DFT results

DFT (PBEsol) predicts that the band of the umbrella of CH3 bonded to N (2 modes per cell) at the reacting site before the step O-H* + (O)2Hf(NEtMe)2* → (O)3Hf(NEtMe)* + HNEtMe (earlier: Hf(NEtMe)4 binds at O-H and loses NEtMe as HNEtMe, then the grafted group loses NEtMe as HNEtMe to another O-H) on amorphous SiO₂ surface with 4.1 OH groups per nm² (cell covering 1.5 square nanometres) (remark: not checked against measurements; one small patch, and a learned potential made the glass) has an infrared intensity per cell for polarization perpendicular to the surface of 1.0 km/mol. r2SCAN+rVV10 gives the band of the bend of CH bonded to two C and Pt (the 4th highest in wavenumber of 5 such; 3 modes per cell) at the reacting site after the step Pt(MeCp)Me3 → C9H15Pt* + H* (Pt(MeCp)Me3 dissociates at a C-H bond of the ring's methyl) on p(2×2)-O on Ru(0001) at a quarter monolayer in hcp hollows (cell covering 1.0 square nanometres) (remark: not checked against measurements; the product may have lower forms) an infrared intensity per cell for polarization perpendicular to the surface of 4.9 km/mol. rev-vdW-DF2 gives the band of the bend of OH bonded to two Hf (the 2nd highest in wavenumber of 4 such; one mode per cell) at the reacting site after the step O-H* + HfCl4 → O-HfCl3* + HCl on hydroxylated m-HfO₂(001) (7.6 μ-OH per nm²) (cell covering 1.1 square nanometres) (remark: not checked against measurements; the product may have lower forms) an infrared intensity per cell for polarization perpendicular to the surface of 0.7 km/mol. DFT (PBEsol) predicts that the band of the bend of SiH bonded to three Si (8 modes per cell) beside the reacting site before the step SiCl4(g) → SiCl3* + Cl* (at two bonded surface atoms (bare Si and bare Si)) on otherwise H-covered Si(110) (1.3 nm² cell) (remark: not checked against measurements; rough, from few k-points) has an infrared intensity per cell, sum of the two in-plane polarizations of 2200 km/mol. r2SCAN+rVV10 predicts that the band of the rock of BH2 bonded to B and N (one mode per cell) at the reacting site after the step N-H* + B2H6 → N-B2H5* + H2 on (0001) face of beta-Si₃N₄ carrying 6.0 NH₂ sites and 6.0 NH sites per nm² (cell covering 1.5 square nanometres) (remark: not checked against measurements; the product may have lower forms) has an infrared intensity per cell for polarization perpendicular to the surface of 0.3 km/mol. rev-vdW-DF2 predicts that the band of the In-O stretch of OH bonded to Ga and In (mixed with the skeletal bend at OH bonded to Ga and In; skeletal bend at Mo bonded to Cl and four O; one mode per cell) at the reacting site before the step O-H* + O-MoO2Cl* → (O)2MoO2* + HCl (earlier: MoO2Cl2 binds at O-H and loses Cl as HCl) on amorphous InGaZnO4 with 6.9 OH per nm² (1.2 nm² cell) (remark: not checked against measurements; one small patch, and a learned potential made the glass; less sure, as it couples to atoms that were held) has an infrared intensity per cell for polarization perpendicular to the surface of 8.8 km/mol. r2SCAN+rVV10 predicts that the band of the Si-O stretch of OH bonded to Si (mixed with the bend of OH bonded to Si; motion of the slab's own bonds; the lower in wavenumber of 2 such; 2 modes per cell) at the reacting site before the step O-H* + Hf(NMe2)4 → O-Hf(NMe2)3* + HNMe2 on Si₀.₅Ge₀.₅(100) with every dimer's Si capped by OH and its Ge by H, the OH groups on alternate sides of the row (cell covering 1.2 square nanometres) (remark: not checked against measurements; one random arrangement of the alloy) has an infrared intensity per cell for polarization perpendicular to the surface of 160 km/mol. r2SCAN+rVV10 gives the band of the S-H stretch of SH bonded to Ge (one mode per cell) on fully passivated Ge(100)-2×1 with one SH on each dimer atom along one side of the row and one H on each along the other (cell covering 1.3 square nanometres) (remark: not checked against measurements) an infrared intensity per cell for polarization perpendicular to the surface of 0.0 km/mol. r2SCAN+rVV10 predicts that the band of the bend of CH bonded to two C and Mo (mixed with the C-C stretch of CH bonded to two C and Mo; the higher in wavenumber of 2 such; one mode per cell) at the reacting site before the step C5H5* + H* → CpH (earlier: CpH dissociates at a bond to H) on bare Mo(110) (1.1 nm² cell) (remark: not checked against measurements) has an infrared intensity per cell for polarization perpendicular to the surface of 0.0 km/mol.